formula & symmetry & functional & first-neighbor distance r(Au–Cd) [Å] & closest Au–Au contact distance [Å] & first-neighbor distance r(Rb–Au) [Å] \\
\hline
orthorhombic Rb$_{4}$Au$_{3}$Cd & Pmm2 & DFT-r2SCAN & 2.79 & 2.92 & 3.47 \\